Computed values

methylated a-SiO₂ slab modeling SiOCH, bearing 2.8 Si-CH₃ groups and 1.4 OH groups per nm², reaction Ru(dmbd)(CO)3 → Ru(dmbd)(CO)2* + CO (Ru(dmbd)(CO)3 = tricarbonyl(2,3-dimethylbutadiene)ruthenium) at a full inhibitor layer of bis(dimethylamino)dimethylsilane (bound by SiMe2(NMe2)2 + H* → SiC4H12N* + C2H7N; 0.7 per nm²), cell footprint 1.45 nm², gas pressure set to 10 Pa by transition-state theory on ωB97M-V//r2SCAN+rVV10 (remark: not checked against measurements; from a constrained structure, not a true saddle; one patch of a glass that a learned potential made; the constraint may raise the top; the slab may have a lower form; the true top may be higher; with estimated vibrations) -> log10 of the rate constant of the reaction from the adsorbed state in s⁻¹ (250 °C) -12.9